DFT results

At the r2SCAN ΔSCF on r2SCAN+rVV10 geometries level, a C atom (in C4H10AlO; bonded to H, O and 2 C) of the adsorbed product of the step AlMe2(OiPr) → AlMe(OiPr)* + Me* on bare wurtzite ZnO(10-10) (coverage 0.75 per nm²) (remark: its lab check passed, but had no case like this; the product may have lower forms) shows a C 1s core-level binding energy (CLBE, from the surface's pre-adsorption vacuum level, aligned to one measured peak) of 291.61 eV.

According to r2SCAN ΔSCF on r2SCAN+rVV10 geometries, a C atom (in C5O5W; bonded to O and W; C-O 1.15 Å, C-W 1.96 Å) of the adsorbed product of the step W(CO)6 → W(CO)5* + CO on α-cristobalite SiO2(101) surface with 4.9 single silanol groups per nm² (adsorption density 0.61 nm⁻²) (remark: its lab check passed, but had no case like this; the product may have lower forms) has a C 1s core-level binding energy (CLBE, from the surface's pre-adsorption vacuum level, aligned to one measured peak) of 291.77 eV.

At the PBEsol ΔSCF on r2SCAN+rVV10 geometries level, a C atom (bonded to 2 H, O and C; one of 4 alike) of intact adsorbed Si(OEt)4 on clean monoclinic HfO2(-111) surface (adsorption density 0.76 nm⁻²) (remark: its lab check passed, but had no case like this) shows a C 1s core-level binding energy (CLBE, from the surface's pre-adsorption vacuum level, aligned to one measured peak) of 291.79 eV.

According to RPBE ΔSCF on r2SCAN+rVV10 geometries, a C atom (in C5H5; bonded to H and 2 C, and to Rh of the surface; one of 5 alike) of reacted RuCp2 (split into C5H5Ru (on Rh) and C5H5 (on Rh)) on clean Rh(111) (adsorption density 1.01 nm⁻²) (remark: its lab check passed, but had no case like this; other products may be lower) has a C 1s binding energy (referenced to the Fermi level, calibrated to one measured line) of 284.20 eV.

At the HSE06 ΔSCF on r2SCAN+rVV10 geometries level, a C atom (in C11H20O2; bonded to 2 C and O) of reacted 2,2,6,6-tetramethyl-3,5-heptanedione (enol) (inserted into a surface Si-N bond) on amorphous Si3N4 surface with 4.3 NH2 and 4.3 NH groups per nm² (adsorption density 0.43 nm⁻²) (remark: its lab check passed, but had no case like this; one small patch, and a learned potential made the glass; the surface is metastable, as it has a lower form; other products may be lower) shows a C 1s core-level binding energy (CLBE, from the surface's pre-adsorption vacuum level, aligned to one measured peak) of 290.25 eV.

According to RPBE ΔSCF on r2SCAN+rVV10 geometries, a C atom (in CH3Al; bonded to 3 H and Al, and to Ti of the surface) of the adsorbed product of the step AlMe2* → AlMe* + Me* (earlier: AlMe3 monomer dissociates at its bond to Me) on TiN(100) (clean surface) (adsorption density 0.86 nm⁻²) (remark: its lab check passed, but had no case like this; the program warned about the relaxation's electronic state; the product may have lower forms) has a C 1s binding energy (referenced to the Fermi level, calibrated to one measured line) of 283.93 eV.

At the PBEsol ΔSCF on r2SCAN+rVV10 geometries level, a C atom (in C12H29N3Ta; bonded to 2 H, N and C; one of 4 alike) of the adsorbed product of the step O-H* + Ta(NtBu)(NEt2)3 → O-Ta(NtBu)(NEt2)2* + HNEt2 on hydroxylated α-Al2O3(0001), with 15.3 bridging OH per nm² (coverage 0.73 per nm²) (remark: its lab check passed, but had no case like this; the product may have lower forms) shows a C 1s core-level binding energy (CLBE, from the surface's pre-adsorption vacuum level, aligned to one measured peak) of 289.26 eV.

According to HSE06 ΔSCF on r2SCAN+rVV10 geometries, a C atom (in C13H17HfO; bonded to 3 C and Hf; one of 2 alike) of reacted Hf(MeCp)2Me(OMe) (split into C13H17ClHfO (with Cl from the slab, with no bond to the surface) and CH3 (on Si)) on dimerized Si(100) (2×1) with a monolayer of Cl, one on each dimer atom (adsorption density 0.42 nm⁻²) (remark: its lab check passed, but had no case like this; other products may be lower) has a C 1s core-level binding energy (CLBE, from the surface's pre-adsorption vacuum level, aligned to one measured peak) of 289.58 eV.